Simulation summary

Within LC-ωPBE-D3(BJ)/SMD//B3LYP-D4, the hydrolytic cleavage in water of the silicon–bromine bond on a halogen-etched silicon surface modeled as a Si(SiH$_3$)$_3$–Br cluster (associative pathway in pure water, 6 extra explicit H2O) (remark: this method missed its lab check; rough, as its top isn't a saddle) is found to have a Gibbs energy barrier at 25 °C (largest rise from the reactants or any minimum reached first) of 26.7 kJ/mol and a log10 of the Eyring rate per bond in s⁻¹ (25 °C, in pure water) of 8.1.
the aqueous scission of the aluminum–oxygen bond in Al(OH)F(H$_2$O)-OAl(OH)$_2$(H$_2$O) (a molecular model for Al$_2$O$_3$) by HF in the presence of H$_3$O⁺ (extra explicit H2O: 3, etchant: 1 mol/L, preassociated, pathway: metal binds incoming ligand first) was studied in PBE0-D3(BJ)/SMD//B3LYP-D4 (remark: this method missed its lab check; the metal has fewer neighbors than in many solids, so may react far more easily than its film; the metal may hold too few waters; ωB97M-V's barriers on metals are below measured ones; forms with a further bridge, which can be much lower, were left out), where its Gibbs energy barrier at 25 °C (largest rise from the reactants or any minimum reached first) equals 29.7 kJ/mol and its log10 of the Eyring rate per bond in s⁻¹ (25 °C, 1 mol/L of preassociated etchant) equals 7.6.
Within ωB97M-V/C-PCM//B3LYP-D4, the aqueous-phase oxidation of InCl$_2$(H$_2$O)-NH$_2$ (a model cluster for InN) with Br$_2$ at the In-N bond (1 M etchant, +3 explicit H2O, multi-step oxidation) (remark: this method missed its lab check; rough, as its top isn't a saddle; the metal has fewer neighbors than in many solids, so may react far more easily than its film; the metal may hold too few waters; ωB97M-V's barriers on metals are below measured ones) is found to have a Gibbs energy barrier at 25 °C (largest rise from the reactants or any minimum reached first) of 65.8 kJ/mol and a log10 of the Eyring rate per bond in s⁻¹ (25 °C, 1 mol/L of etchant) of 1.3.
the aqueous cleavage of the B-O bond of B(OH)2-OSi(OH)3 (a cluster model of borosilicate glass) by HF (1 further explicit water, etchant at 1 mol/L, associative path) was studied in PBE0-D3(BJ)/SMD//B3LYP-D4 (remark: this method missed its lab check), where its Gibbs energy barrier at 25 °C (largest rise from the reactants or any minimum reached first) equals 68.9 kJ/mol and its log10 of the Eyring rate per bond in s⁻¹ (25 °C, 1 mol/L of etchant) equals 0.7.
the aqueous cleavage of the Si-C bond of SiF3-C≡CH (a cluster model of a low-k film, as made or after a plasma) by OH⁻ (3 additional explicit waters, etchant concentration 1 mol/L, associative mechanism, alternative to the lowest-energy path located) was studied in LC-ωPBE-D3(BJ)/SMD//B3LYP-D4 (remark: this method missed its lab check; rough, as a constrained structure stands in for a saddle), where its Gibbs energy barrier at 25 °C (largest rise from the reactants or any minimum reached first) equals 96.1 kJ/mol.
Within ωB97M-V/SMD//B3LYP-D4, the oxidation of the Ge–H bond in the SiGe cluster model Ge(SiH$_3$)$_2$(OH)–H by H$_2$O$_2$ in aqueous solution (1 M etchant plus 3 more explicit water molecules, one-step oxidation channel, not the lowest channel identified) (remark: this method missed its lab check; probably too high, as this functional overestimates saddles with a long O-O bond; ωB97M-V's barriers for Ge and SiGe are far above those from measured etch rates) is found to have a Gibbs energy barrier at 25 °C (largest rise from the reactants or any minimum reached first) of 154.0 kJ/mol.
Within ωB97M-V/C-PCM//B3LYP-D4, the wet-etch reaction in which HF in water breaks the Si-Si bond of silicon modeled as a SiH$_2$(SiH$_3$)-SiH$_3$ cluster (+1 explicit H2O, [etchant] = 1 M, associative route) (remark: this method missed its lab check) is found to have a Gibbs energy barrier at 25 °C (largest rise from the reactants or any minimum reached first) of 176.1 kJ/mol and a log10 of the Eyring rate per bond in s⁻¹ (25 °C, 1 mol/L of etchant) of -18.1.
Si nitride Si-N bond cleavage by HF$_2$⁻ (SiF$_3$-NHSiH$_3$ cluster, aqueous phase) (6 additional explicit waters, etchant concentration 1 mol/L, associative mechanism, alternative to the lowest-energy path located) was studied in ωB97M-V/C-PCM//B3LYP-D4 (remark: this method missed its lab check; the vibrations don't confirm a saddle; ωB97M-V's Si-N barriers are far below those from measured etch rates), where its Gibbs energy barrier at 25 °C (largest rise from the reactants or any minimum reached first) equals 43.3 kJ/mol.
Within DLPNO-CCSD(T)/CBS//B3LYP-D4 plus ωB97M-V/SMD solvation, aqueous-phase Si–H hydrolysis by H2O in the Si(SiH$_3$)$_3$-H cluster model of Si (in neat water with 2 additional explicit waters, direct route without adduct formation) (remark: this method missed its lab check) is found to have a Gibbs energy barrier at 25 °C (largest rise from the reactants or any minimum reached first) of 172.8 kJ/mol and a log10 of the Eyring rate per bond in s⁻¹ (25 °C, in pure water) of -17.5.
Within PBE0-D3(BJ)/SMD//B3LYP-D4, the Si–O bond-breaking reaction in aqueous H$_2$F$_3$⁻ etching of strained SiO$_2$, modeled at Si(OH)$_2$-O in the ring cluster Si(OH)$_2$O(SiH$_2$O) (microsolvated by 3 extra waters, 1 mol/L etchant, associative route) (remark: this method missed its lab check) is found to have a Gibbs energy barrier at 25 °C (largest rise from the reactants or any minimum reached first) of 24.8 kJ/mol and a log10 of the Eyring rate per bond in s⁻¹ (25 °C, 1 mol/L of etchant) of 8.4.
Within PBE0-D3(BJ)/SMD//B3LYP-D4, aqueous H$_3$PO$_4$ cleavage of the Si-O bond of SiF$_2$-O in a SiF$_2$O(SiH$_2$O)$_3$ ring cluster for SiO$_2$ (microsolvated by 3 extra waters, 1 mol/L etchant, associative route) (remark: this method missed its lab check) is found to have a Gibbs energy barrier at 25 °C (largest rise from the reactants or any minimum reached first) of 59.5 kJ/mol and a log10 of the Eyring rate per bond in s⁻¹ (25 °C, 1 mol/L of etchant) of 2.4.
HF$_2$⁻-mediated Zr–O bond cleavage in the ZrF$_3$-OSi(OH)$_3$ cluster model of zirconium silicate in aqueous solution (3 additional explicit H₂O, etchant at 1 mol L⁻¹, path starting with binding of the new group at the metal center) was studied in PBE0-D3(BJ)/SMD//B3LYP-D4 (remark: this method missed its lab check; the metal has fewer neighbors than in many solids, so may react far more easily than its film; the metal may hold too few waters; ωB97M-V's barriers on metals are below measured ones; forms with a further bridge, which can be much lower, were left out), where its Gibbs energy barrier at 25 °C (largest rise from the reactants or any minimum reached first) equals 45.3 kJ/mol and its log10 of the Eyring rate per bond in s⁻¹ (25 °C, 1 mol/L of etchant) equals 4.8.
Within r2SCAN-D4/SMD//B3LYP-D4, the aqueous cleavage of the Si-O bond of SiF3-OSiH3 (a cluster model of SiO2) by NH2OH (by its O) (3 further explicit waters, etchant at 1 mol/L, associative path) (remark: this method missed its lab check) is found to have a Gibbs energy barrier at 25 °C (largest rise from the reactants or any minimum reached first) of 35.8 kJ/mol and a log10 of the Eyring rate per bond in s⁻¹ (25 °C, 1 mol/L of etchant) of 6.5.
Within r2SCAN-D4/SMD//B3LYP-D4, the aqueous oxidation of the Ge-H bond of GeH(SiH3)2-H (a cluster model of SiGe) by H2O2 with NH3 (3 further explicit waters, etchant at 1 mol/L, its parts already together, one-step oxidation) (remark: this method missed its lab check; B3LYP-D4 and ωB97M-V disagree, so the saddle may be misplaced; ωB97M-V's barriers for Ge and SiGe are far above those from measured etch rates) is found to have a Gibbs energy barrier at 25 °C (largest rise from the reactants or any minimum reached first) of 99.0 kJ/mol and a log10 of the Eyring rate per bond in s⁻¹ (25 °C, 1 mol/L of preassociated etchant) of -4.6.
Ge-O bond breaking by HF(aq) in GeO modeled as a Ge(OH)-OGeOH cluster (3 additional explicit waters, etchant concentration 1 mol/L, associative mechanism, alternative to the lowest-energy path located) was studied in PBE0-D3(BJ)/SMD//B3LYP-D4 (remark: this method missed its lab check; rough, as a constrained structure stands in for a saddle), where its Gibbs energy barrier at 25 °C (largest rise from the reactants or any minimum reached first) equals 27.5 kJ/mol.
Si nitride Si-N bond cleavage by OH⁻ (SiF$_3$-NHSiH$_3$ cluster, aqueous phase) (microsolvated by 4 extra waters, 1 mol/L etchant, associative route) was studied in PBE0-D3(BJ)/SMD//B3LYP-D4 (remark: this method missed its lab check; ωB97M-V's Si-N barriers are far below those from measured etch rates), where its Gibbs energy barrier at 25 °C (largest rise from the reactants or any minimum reached first) equals 50.1 kJ/mol and its log10 of the Eyring rate per bond in s⁻¹ (25 °C, 1 mol/L of etchant) equals 4.0.